Computed values

Crystal & Symmetry & Case & Method & Remark & Energy of formation [eV] \\
\hline
Ca6NiAs2 & P-62m, No. 189 & neutral V_{Ca} defect (11-fold site), 27-atom cell, chemical potentials of the pure elements & LDA & doubtful: it includes the strain energy of another functional's geometry & 1.51 \\
Ru3Co3Ge2Si4 & Amm2 & neutral Co-on-Ru antisite (next to 4 Co, 2 Ge, 2 Ru and 6 Si), 36-atom cell, from the pure elements & PBEsol & - & 0.30 \\
AuOCl & R-3, No. 148 & neutral Cl_{Au} defect, 36-atom cell, chemical potentials of the pure elements & r2SCAN & - & 2.45 \\
Cs2IrPdO6 & P-3m1 & neutral O vacancy, 30-atom cell, from the pure elements & SevenNet-l3i5 (machine-learned potential) & not the ground state & 0.95 \\
ordered ZrSb0.5As0.25P0.25 & P-3m1, No. 164 & neutral V_{Zr} defect (3-fold site), 32-atom cell, chemical potentials of the pure elements & OFR2 & doubtful: it includes the strain energy of another functional's geometry & 3.70 \\
LiFeO3 & P1 & neutral Fe vacancy (site 2 of 2), 30-atom cell, from the pure elements & r2SCAN & not the ground state; doubtful: the run may have ended in a false, metastable or unconverged electronic or spin state & 10.35 \\
TaNb2WS8 & R3m, No. 160 & neutral V_{S} defect (site 6 of 8), 36-atom cell, chemical potentials of the pure elements & r2SCAN+SOC & doubtful: it includes the strain energy of another functional's geometry & 2.30 \\
Ti2AlC & R-3m & neutral C vacancy, 28-atom cell, from the pure elements & optPBE-vdW & doubtful: it includes the strain energy of another functional's geometry & 3.13 \\
NbV4In & F-43m, No. 216 & neutral Nb_{In} defect, 24-atom cell, chemical potentials of the pure elements & r2SCAN & - & -0.57 \\
BiSbSTe2 & P1 & neutral Sb vacancy (6-fold site), 30-atom cell, from the pure elements & LDA & doubtful: it includes the strain energy of another functional's geometry & 2.19 \\
Cd3Zn4Se7 & R3, No. 146 & neutral V_{Cd} defect, 42-atom cell, chemical potentials of the pure elements & MACE-MPA-0 (machine-learned potential) & - & 1.80 \\
In2Ga5As6Sb & R3m, No. 160 & neutral O_{i} defect, 42-atom cell, chemical potentials of the pure elements & MS-PBEl & doubtful: it includes the strain energy of another functional's geometry & -0.72 \\
ordered In0.875Ga0.125Te0.25Se0.75 & P3m1, No. 156 & neutral V_{In} defect (site 6 of 7), 48-atom cell, chemical potentials of the pure elements & LDA & doubtful: it includes the strain energy of another functional's geometry & 2.54 \\
Pd6Ag5Sn & P2/m, No. 10 & neutral Pd_{Ag} defect (next to 2 Ag, 8 Pd and 2 Sn), 24-atom cell, chemical potentials of the pure elements & PET-OMat-S (machine-learned potential) & - & 0.00 \\
SrNiH6 & R-3m, No. 166 & neutral V_{H} defect, 32-atom cell, chemical potentials of the pure elements & MS0 & doubtful: it includes the strain energy of another functional's geometry & 0.71 \\
La8As3Se5 & R-3m, No. 166 & neutral V_{La} defect (next to 2 As and 4 Se), 32-atom cell, chemical potentials of the pure elements & r2SCAN & doubtful & 2.84 \\
IrCuB & Fdd2, No. 43 & neutral Ir_{B} defect, 24-atom cell, chemical potentials of the pure elements & PET-OMat-S (machine-learned potential) & - & 4.25 \\
TiGe3O8 & P2/m, No. 10 & neutral V_{Ti} defect, 48-atom cell, chemical potentials of the pure elements & r2SCAN+D3(BJ) & - & 16.23 \\
In2Al5P2As5 & Cm, No. 8 & neutral V_{Al} defect (site 1 of 5), 42-atom cell, chemical potentials of the pure elements & SevenNet-0 (machine-learned potential) & - & 2.52 \\
La5Ga2Sn & I4/mcm & neutral La vacancy (6-fold site), 32-atom cell, from the pure elements & MS0 & doubtful: it includes the strain energy of another functional's geometry & 1.65 \\
Pd4GaAl3 & R3 & neutral Ga-on-Pd antisite (13-fold site), 32-atom cell, from the pure elements & PBEsol & doubtful & 1.58 \\
ordered Ga0.125Al0.875As & Amm2, No. 38 & neutral V_{As} defect (site 3 of 5), 64-atom cell, chemical potentials of the pure elements & r2SCAN+D3(BJ) & doubtful: it includes the strain energy of another functional's geometry & 4.85 \\
Sc3InAl2N6 & P2/m, No. 10 & neutral Al_{Sc} defect (site 1 of 2), 24-atom cell, chemical potentials of the pure elements & LAK & doubtful: it includes the strain energy of another functional's geometry & 1.43 \\
HgZn2S3 & Pmm2, No. 25 & neutral V_{Zn} defect (site 2 of 3), 48-atom cell, chemical potentials of the pure elements & r2SCAN & - & 4.18 \\